Simulation summary

## ordered Hf0.5Ti0.5Si (P21/m), (010) surface plane, t_film = 9.3 Å
DFT-LDA results
electronic density of states near the Fermi level (within about 0.2 eV): 0.500 states/eV per atom

## Ru2YSi2 (I4/mmm), (100) surface plane, t_film = 4.1 Å
r2SCAN meta-GGA results
remark: doubtful: it includes the strain energy of another functional's geometry
γ_surf: 2.37 J/m2

## Mg2CdZnO4 (P1), neutral O vacancy (site 8 of 8), 32-atom cell
HSE06@PBE results
computed largest gap near E_F: 1.932 eV
computed gap between the highest occupied and lowest unoccupied levels: 1.932 eV

## fluorite-type cobalt disilicide (Fm-3m), (111) surface plane, t_film = 9.2 Å
DFT (PBEsol) results
average nearest-neighbor distance ⟨d_NN⟩: 2.287 Å
film thickness t from the outermost nuclear positions: 7.515 Å
separation of the closest pair of atoms: 2.267 Å